First-principles data

Q: What does RPBE//rev-vdW-DF2 give for an adlayer of SiH on Ir(100) (1.19 nm² cell)?
A: The mean formation energy per adsorbate (0.8 per nm², against SiH4(g) and H2(g)) is -2.58 eV, the mean formation energy per adsorbate (2.5 per nm², against SiH4(g) and H2(g)) is -2.61 eV, the mean formation energy per adsorbate (5.0 per nm², against SiH4(g) and H2(g)) is -2.63 eV, the mean formation energy per adsorbate (7.6 per nm², against SiH4(g) and H2(g)) is -2.49 eV, the mean formation energy per adsorbate (8.4 per nm², against SiH4(g) and H2(g)) is -2.35 eV and the mean formation energy per adsorbate (10.1 per nm², against SiH4(g) and H2(g)) is -2.10 eV.

Q: What does transition-state theory with Eckart tunneling on CCSD(T)//ωB97X-D3(BJ) give for the exchange reaction HfCl4(g) + SiF4(g) → HfCl3F(g) + SiClF3(g) (remark: not checked against measurements; part of the path wasn't followed, so the barrier may be higher; its basis overbinds saddles with such heavy atoms, so the barrier is probably too low)?
A: The log10 of the rate constant in cm³ molecule⁻¹ s⁻¹ (100 °C, high-pressure limit) is -24.9, the log10 of the rate constant in cm³ molecule⁻¹ s⁻¹ (200 °C, high-pressure limit) is -22.6, the log10 of the rate constant in cm³ molecule⁻¹ s⁻¹ (300 °C, high-pressure limit) is -21.0 and the log10 of the rate constant in cm³ molecule⁻¹ s⁻¹ (400 °C, high-pressure limit) is -19.9.

Q: What does r²SCAN+rVV10//rev-vdW-DF2 give for the reaction RhCl(PF3)2* + Si* → Rh(PF3)2* + SiCl* on Rh(211) precovered with 4.5 Si per nm² (1.78 nm² cell) (remark: the same calculation in rev-vdW-DF2 missed its lab check on clean surfaces' barriers; the clean surface was searched harder than the layer; the slab's lower magnetic state isn't used; the clean surface's cell may differ in width)?
A: The energy of the transition state less that on the clean surface, both relative to the gas is 0.10 eV.

Task: estimate the DFT-HSE06 result for the (Al_Hf + Ti_Hf) complex in ferroelectric orthorhombic HfO2 (ground-state configuration in each charge state) (remark: the pair may not be bound; the supercell may bias an open shell's anisotropy; its two charges lie on unlike sites or axes; not checked against measurements).
Answer: transition level above the valence band top at a hydrostatic volume change of -1.5% (-1/-2) 4.106 eV, transition level above the valence band top at a hydrostatic volume change of +1.5% (-1/-2) 3.939 eV, transition level above the valence band top at +2% biaxial strain in the (001) plane (-1/-2) 3.854 eV, transition level above the valence band top at -1% strain under uniaxial stress along [100] (-1/-2) 4.001 eV and transition level above the valence band top at +1% strain under uniaxial stress along [100] (-1/-2) 4.033 eV

Task: estimate the DFT-HSE06 result for the (Zr_Al + V_Al) complex in AlN (charge -1, spin 1/2, about C1 symmetry, nucleus: N with 4 Al at 1.89 to 1.90 Å, 2.89 Å from the atom with the most spin, the higher in isotropic coupling's size of 2 such).
Answer: principal ¹⁴N hyperfine value (smallest in size) 2.34 MHz, principal ¹⁴N hyperfine value (middle in size) 2.34 MHz, principal ¹⁴N hyperfine value (largest in size) 8.43 MHz and core-polarization part of the isotropic ¹⁴N hyperfine coupling -1.83 MHz

Q: What does DFT-r2SCAN give for the (Al_Hf + Y_Hf) complex in HfZrO4 (Pc, no. 7) (polar orthorhombic, layer-by-layer Hf/Zr ordering on (001), defect charge -2) (remark: such values missed their lab check, which had only other elements)?
A: The initial-state Zr 3d binding-energy shift from the perfect crystal (one atom 2.9 Å from the defect's centre) is -0.37 eV and the initial-state Hf 4f binding-energy shift from the perfect crystal (one atom 4.2 Å from the defect's centre) is -0.51 eV.

Task: estimate the HSE06-D3(BJ)//r²SCAN+rVV10 result for the reaction SiF4(g) → SiF3* + F* (dissociative adsorption; the two halves go to the two atoms of one dimer) at whichever two nearby dimer atoms give the lowest path (bare Ge and bare Ge) on clean Ge(001)-2×1 (2.56 nm² cell) (remark: r2SCAN+rVV10 missed its lab check on barriers).
Answer: activation barrier (from the adsorbed state) 0.80 eV, transition-state energy (relative to the separated reactants) 0.44 eV, reverse barrier 0.99 eV and overall barrier (largest rise from any state to a later one) 0.80 eV

Task: estimate the DFT-HSE06 result for interstitial H near the HfO2/Ge(001) interface (0.1 Å into the Ge from interface 2, the lower (001) face of Ge against HfO2, bonded to 1 O at charge +1, bonded to 1 O at charge -1) (remark: one site in one model; the H stays a proton, with its electrons on the stack's own atoms).
Answer: net spin moment (charge state -1) 0.00 μB, length of the H atom's shortest bond, to O (charge state -1) 0.970 Å and intrinsic atomic orbital (IAO) charge of the H atom (charge state -1) 0.38 e